Calculated properties

Task: estimate the DFT-HSE06 result for interstitial H (charge 0; as H on metal; nearest metals Zn at 1.7 Å, Zn at 2.6 Å, Ga at 2.9 Å, Ga at 3.2 Å and Zn at 3.3 Å) in amorphous In-Ga-Zn oxide (In:Ga:Zn = 1:2:1) (remark: not checked against measurements; a learned potential made the glass; the structure isn't a minimum in HSE06).
Answer: energy above the mean of the adjacent charge states, positive if this form is never stable, only the hydride counted at -1 2.15 eV

Task: estimate the r2SCAN on r2SCAN+rVV10 geometries result for an Al atom (bonded to 3 C, and to O of the surface) of intact adsorbed AlEt3 on clean m-HfO₂(001) (adsorbed at an areal density of 0.95/nm²) (remark: the surface is metastable, as it has a lower form; at best metastable, as a reacted form is lower).
Answer: Bader effective charge of aluminum in the ground state 2.32 e, Bader charge on Al in the core-hole state, including the charge of the hole 2.41 e and number of electrons gained by the adsorbate on core-hole formation from Bader analysis, which overestimates the charge transfer 0.22

Task: estimate the HSE06-D3(BJ)//r2SCAN+rVV10 with a CCSD(T) cluster correction result for the etch step (*Si)GeCl3 + Cl(g) → *Si• + GeCl4(g) (Cl• breaking the last Ge-Si back bond, from the Ge side; once the site has reacted with 2 Cl2) on Si0.5Ge0.5(100)-(2×1), with one Cl on each dimer atom (at a site where one Ge atom starts bonded to Cl at 2.17, Cl at 2.17, Cl at 2.17, Si at 2.52 Å, 1.22 nm² cell) (remark: not checked against measurements; includes the strain of a crowded layer; one random arrangement of the alloy; without the halogen atom's spin-orbit coupling).
Answer: energy of adsorption before the reaction step (negative if bound) -0.12 eV

Task: estimate the r2SCAN+rVV10 result for a supported Ni_3 cluster on the θ-TaN(0001) surface with a complete NH layer in the next N positions (lowest-lying isomer found, unreacted with the support) (remark: this method missed its lab check; a much lower form counts as reacted only by a slightly stretched bond; rests on an intact structure that is metastable against reacting with the surface; the program warned about an electronic state; the slab's magnetism may be an artefact; an idealized termination).
Answer: energy required to detach a single atom from the cluster onto the bare surface as an isolated adatom 2.00 eV

Task: estimate the r2SCAN+rVV10 result for the reaction OH(surface) + HF(g) → F(surface) + H2O(g) on tetragonal SrTiO₃(001), SrO-ended, hydroxylated and restructured, bearing OH bridged between two Sr as well as lattice OH, with 1.7 OH nm⁻² replaced by F (in-plane supercell area: 1.21 nm2) (remark: not checked against measurements).
Answer: coverage-averaged reaction energy, 0 → this coverage -0.80 eV and mean differential reaction energy over the coverage step from 0.8 per nm² to this coverage -0.79 eV

Task: estimate the r2SCAN+rVV10 on rescaled rev-vdW-DF2 geometries result for S out-diffusion at the Ti(0001) surface (S coverage 1.9 nm⁻², lowest-energy subsurface site (depth ≤ 2.15 Å) → lowest-energy adsorption site) (remark: not checked against measurements; magnetic, but relaxed without spin; a whole plane shifted sideways, so it may depend on the slab's size).
Answer: zero-point-exclusive overall barrier height 0.24 eV

Task: estimate the r2SCAN+rVV10 result for O-deficient, Be-doped monoclinic HfO₂ (P21/c), 3.12% of cation sites holding Be and 1.56% of O sites empty for charge neutrality (film constrained in plane to the (001) net of the polar phase, biaxially strained by -2%, own lowest-energy orientation, alloy modeled by one Hf₃₁BeO₆₃ SQS) (remark: not checked against measurements).
Answer: total energy difference with respect to the Pca2_1 ferroelectric film -51.3 meV per formula unit

Task: estimate the harmonic transition-state theory on rev-vdW-DF2 result for the reaction Ir(EtCp)(chd)* + H* → Ir(chd)* + EtCpH* on Ir(100) (EtCpH: 1-ethylcyclopentadiene, chd: 1,3-cyclohexadiene) (remark: this method missed its lab check on barriers; only an estimate, as no saddle converged).
Answer: log10(k_rev/s⁻¹) at 300 °C, per site at unit coverages -17.1

Q: What does r2SCAN+rVV10 give for an antiparallel bilayer of CdI₂-type ZnBr₂ with AbC AcB stacking (stacking listed bottom to top, anions in uppercase) (remark: not checked against measurements)?
A: The potential step (top vacuum minus bottom vacuum) is 0.8 mV, the average electrostatic potential at the top-layer atoms relative to the bottom-layer atoms is 1.9 mV and the bottom-to-top interlayer electron transfer Δn is -0.09 ×10¹² cm⁻².

Task: estimate the DFT-HSE06 result for the Zn_Si-Feᵢ complex in diamond cubic silicon (space group Fd-3m, No. 227) (most stable geometry for each charge state).
Answer: relaxation volume ΔV_rel of the 0 charge state 8.3 Å³, dE_f/dε for biaxial strain in the (001) plane, tension positive, q = 0 -64 meV/%, rate of change of the formation energy with uniaxial-stress tensile strain along [110], q = 0, lowest value over orientations -49 meV/% and dE_f/dε for uniaxial stress ∥ [110] (ε > 0 in tension, q = 0, max. over orientations) -11 meV/%

Q: What does rev-vdW-DF2 give for the reaction CHC* → CH* + C* on Al-terminated Ni2Al3(10-11) (remark: not checked against measurements)?
A: The ΔE_rxn (species adsorbed separately) is -1.52 eV.

Q: What does ωB97M-V/SMD//B3LYP-D4 give for the third transition state in the aqueous cleavage of the Zr-O bond of Zr(OSiH3)2(OH)-OSiH3 (a cluster model of a silicate of Zr) by F⁻ (3 further explicit waters, etchant at 1 mol/L, a path on which the metal first binds the new group; at this point: Zr-O breaks)?
A: The Wiberg bond index of the Zr–O bond to the leaving group is 0.04, the charge of the central Zr in Knizia's intrinsic atomic orbital scheme is 1.77 e and the IAO charge on the leaving O is -0.89 e.

Q: What does HSE06 ΔSCF on r2SCAN geometries give for the S_N-V_B complex in zincblende boron nitride (charge -2, atom: N with 3 B at 1.47 Å, 1.7 Å from the defect) (remark: such values missed their lab check)?
A: The N 1s BE shift vs. pristine crystal is -3.63 eV.

Q: What does DFT-r2SCAN give for germanium monotelluride (GeTe) (space group R3m, No. 160) (polar rhombohedral phase, tension in the [10-1-1] direction, other stresses zero)?
A: The length of the most stretched Ge–Te bond at 6.9% tensile strain is 3.584 Å, the length of the most stretched Ge–Te bond at 7.5% tensile strain is 3.608 Å, the length of the most stretched Ge–Te bond at 8.8% tensile strain is 3.658 Å, the length of the most stretched Ge–Te bond at 10% tensile strain is 3.707 Å and the length of the most stretched Ge–Te bond at 12.5% tensile strain is 3.800 Å.

Task: estimate the HSE06 on r2SCAN geometries result for a Ga atom (bonded to 5 O and 1 H; to 5 O without the defect; 1.80 Å from the defect) at an O vacancy with one H 4.2 Å away (charge -1; as H on metal; the missing O was bonded to 2 In and 2 Ga; the metals nearest to the vacant site are In at 1.6 Å, Zn at 1.8 Å, Ga at 1.9 Å, Ga at 3.1 Å and Ga at 3.6 Å) in amorphous In-Ga-Zn oxide (In:Ga:Zn = 2:3:1) (remark: such values missed their lab check; a learned potential made the glass; it may ionize in a larger cell; metals trap two of the electrons, and in HSE06 such forms are almost never as stable as charge +1).
Answer: nuclear quadrupole coupling constant C_Q of ⁷¹Ga 16.6 MHz

Q: What does r2SCAN on HSE06 geometries give for the Al_Si-B_Si complex in sinoite (disilicon dinitride oxide) (charge -1, spin 1/2, about C1 symmetry, nucleus: N with 3 Si at 1.72 to 1.74 Å, 2.85 Å from the atom with the most spin)?
A: The ¹⁴N nuclear quadrupole coupling constant is -2.06 MHz and the net spin within the atom's Voronoi cell is 0.033 electrons.

Q: What does rev-vdW-DF2//r2SCAN+rVV10 give for the reaction O-MoCl4* + H2O2 → O-MoCl3(OOH)* + HCl (co-reactant's ligand exchange; following O-H* + MoCl5 → O-MoCl4* + HCl; the grafted Mo is bonded to one O of the surface) on α-cristobalite SiO₂(101) with 4.9 Q3 silanols (single Si-OH) per nm² (1.63 nm² simulation cell) (remark: r2SCAN+rVV10 missed its lab check on barriers; a lower path may exist; other bonds change too; the saddle may be that of another motion)?
A: The energy barrier of the reverse surface reaction, from adsorbed products is 0.27 eV and the overall energy barrier including desorption (largest rise from any state to a later one) is 0.94 eV.

Task: estimate the DD-PBE0 on HSE06 geometries result for the F_O-Zr_Al complex in alpha-aluminum oxide (space group R-3c, No. 167) (charge -1, spin 1/2, about C1 symmetry, nucleus: Al with 1 F at 1.73 Å and 5 O at 1.88 to 1.98 Å, 3.1 Å from the atom with the most spin).
Answer: e²qQ/h of ²⁷Al -7.48 MHz and net spin within the atom's Voronoi cell 0.038 electrons

Q: What does PBE0-D3(BJ)/SMD//B3LYP-D4 give for the Ge–O bond-breaking reaction in aqueous OH⁻ etching of SiGe oxide, modeled by the Ge(OH)₃-OSiH₃ cluster (4 extra explicit H2O, [etchant] = 1 M, associative pathway) (remark: this method missed its lab check)?
A: The overall free-energy barrier ΔG‡ (25 °C, largest climb from the reactants or any earlier minimum) is 29.7 kJ mol⁻¹ and the log10(k_Eyring/s⁻¹) per bond at 25 °C with 1 mol/L etchant is 7.6.

Task: estimate the r2SCAN+rVV10 result for the reaction Si-Si + HCl → Si-Cl + H-Si of one molecule with one Si-Si bond in amorphous Si₅₂N₅₆H₁₆ (a model of Si-rich SiN:H at 13 at.% H concentration) (at one 2.41 Å bond picked as typical, with the attacked Si bonded to 1 H, 2 N and 1 Si, and the leaving Si to 3 N and 1 Si at angles of 107°, 110° and 111° to the bond, with the molecule beside it, before it reacts) (remark: the glass is a bond-switching model).
Answer: distance of the leaving Si from the Si under attack 2.44 Å, r(Si_attacked–Cl_molecule) 2.70 Å, r(Cl_mol···H_transferred) 1.35 Å and Si···H distance (leaving atom to transferred atom) 3.69 Å

Task: estimate the LAK on r2SCAN geometries result for a Zn atom (bonded to 4 O at 1.90 to 2.06 Å) (the higher in coupling of 2 such) in amorphous Ga-Zn oxide (Ga:Zn = 1:1) (defect-free, quenched sample 3) (remark: such values missed their lab check; a learned potential made the glass).
Answer: ⁶⁷Zn quadrupolar coupling constant C_Q 25.3 MHz

Q: What does HSE06 on r2SCAN+rVV10 geometries give for Ti-doped antipolar orthorhombic Pbca ZrO₂ with 12.5% of the cation sites occupied by Ti (film constrained in plane to the (111) net of the polar phase, biaxially strained by +2%, own lowest-energy orientation, alloy modeled by one Zr₂₈Ti₄O₆₄ SQS) (remark: not checked against measurements; the polar phase is strongly distorted)?
A: The highest occupied state relative to that of the polar Pca2_1 film (anion alignment) is 0.06 eV and the conduction band minimum relative to that of the polar Pca21 film (aligned at the anions) is -0.27 eV.

Task: estimate the DFT-HSE06 result for an interface-adjacent As vacancy in the Al₂O₃/In₀.₅Ga₀.₅As(001) heterostructure with a cation-terminated In₀.₅Ga₀.₅As surface (d = 7.9 Å from interface 1 on the In₀.₅Ga₀.₅As side, upper In₀.₅Ga₀.₅As (001) face with cation termination contacting Al₂O₃, 2×Ga + 2×In coordination) (remark: one site in one model).
Answer: net magnetic moment (spin only) in charge state 0 1 Bohr magnetons, minimum In–In distance across the vacancy (q = 0) 3.02 Å and highest Hirshfeld atomic spin density, on Ga, q = 0 0.34 Bohr magnetons

Task: estimate the RPBE//rev-vdW-DF2 result for (CH₃)₂NNH₂* → CH₃N(CH₂)NH₂* + H* on EtCp-precovered Rh(111) (1.9 EtCp/nm²) (periodic surface cell of 1.57 square nanometres).
Answer: energy barrier for the surface reaction from the adsorbed initial state 1.06 eV

Q: What does DFT-r2SCAN give for an O atom (bonded to 1 In and 2 Ga; 2.50 Å from the defect) at interstitial H (charge -1; as a hydroxyl; nearest metals Ga at 2.3 Å, Ga at 2.5 Å, In at 2.6 Å, Ga at 2.6 Å and In at 2.9 Å) in a-InGaO (In:Ga = 1:1) (remark: not checked against measurements; a learned potential made the glass; metals trap two of the electrons, and in HSE06 such forms are almost never as stable as charge +1; includes a lasting rearrangement of the glass; without the cell's charged background, about 0.2 eV higher per unit of positive charge; with the core hole its sign may differ)?
A: The O 1s XPS binding energy shift (initial-state approximation) referenced to the mean of all O sites in the defect-free film is -0.09 eV and the O 1s BE shift (initial state only, same atom, defective minus pristine) is -0.24 eV.

Q: What does ωB97M-V//ωB97X-D3(BJ) give for the gas-phase dissociation V(O)Et3⁺ (rearranged) → VEt3⁺ (rearranged) + O (remark: not checked against measurements)?
A: The 0 K dissociation energy is 6.34 eV.

Task: estimate the ωB97M-V//r2SCAN+rVV10 result for the ligand transfer F* + HBr → Br* + HF, which hands Br to a top In atom (originally bonded to 3 O and 3 F) on surface-fluorinated bixbyite In₂O₃(111) (F coverage: 3.4 atoms/nm²) (in-plane supercell area: 1.78 nm2) (remark: r2SCAN+rVV10 missed its lab check on barriers; a barrierless path may exist; the reagent may bind far more strongly at the surface's O).
Answer: intrinsic barrier from the adsorbed state 0.51 eV

Task: estimate the harmonic transition-state theory on optB88-vdW//rev-vdW-DF2 result for the elementary step CCHCH₂CHC* + * → CCHCHCHC* + H* on Pt(111) (remark: the same calculation in rev-vdW-DF2 missed its lab check on barriers).
Answer: log10 k_fwd (s⁻¹) at 200 °C 2.2, log10 k_fwd (s⁻¹) at 300 °C 4.1, log10 k_fwd (s⁻¹) at 400 °C 5.5 and log10(k_rev/s⁻¹) at 300 °C, per site at unit coverages 2.4

Task: estimate the LC-ωPBE-D3(BJ)/SMD//B3LYP-D4 with no outer waters result for the aqueous conversion of [Ba(NH3)(OH)(H2O)6]⁺ (distorted dodecahedral, singlet) to [Ba(NH3)(OH)(H2O)5]⁺ (capped octahedral, singlet) (balanced by liquid water) (remark: not checked against measurements).
Answer: ΔG°(25 °C) 13.1 kJ mol⁻¹

Task: estimate the result of a collision-limit estimate on CCSD(T)//PBE0-D3(BJ) for the gas-phase reaction GaMe2(CF3) → GaMe(CF3) + Me (remark: not checked against measurements).
Answer: log10 of an upper bound on the high-pressure rate constant in s⁻¹ at 200 °C -17.7, log10 of an upper bound on the high-pressure rate constant in s⁻¹ at 300 °C -11.5 and log10 of an upper bound on the high-pressure rate constant in s⁻¹ at 400 °C -7.1

Q: What does DFT-r2SCAN give for diffusion of the pair of substitutional Si and a vacancy on Ni sites along the Σ7 (321)[-111] symmetric tilt grain boundary in CsCl-type NiAl (remark: not checked against measurements; a path might leave an antisite behind; the defect's lowest form includes an antisite, and might come apart)?
A: The lowest activation energy for migration along the boundary minus that in the bulk is -0.51 eV and the migration barrier in the easiest direction minus the bulk's, plus the segregation energy is -1.70 eV.

Q: What does DFT-HSE06 give for Si on In's site next to a vacancy of In in CuAu-I ordered InGaAs2 (space group P-4m2) (an ordered alloy, in its lowest form at each charge) (remark: not checked against measurements)?
A: The relaxation volume of the defect with charge -2, electron chemical potential at the VBM is -41.0 Å³, the Ω_rel for q = -2 with E_F at the conduction-band minimum is -74.3 Å³, the dΔE_f/dε for (001) in-plane biaxial strain (positive in tension), q = -2, ε_F = 0 at the VBM is 231 meV/%, the min ∂E_form/∂ε for uniaxial stress along tetragonal [100], tension positive, minimum taken over orientations, charge state q = -2, ε_F = VBM is 104 meV/% and the maximum strain derivative of the defect formation energy over orientations, uniaxial tension along [100] of the tetragonal cell, charge state -2, Fermi level at the VBM is 122 meV/%.